Calculated properties

Compound  Space group  Functional  Remark  Mixing enthalpy with respect to Cmmm Mn2PtNi9 and Cmmm Fe2PtNi9 [meV/atom]
MnFePtNi9  No. 38  DFT (PBE)  doubtful: it includes the strain energy of another functional's geometry  -0.671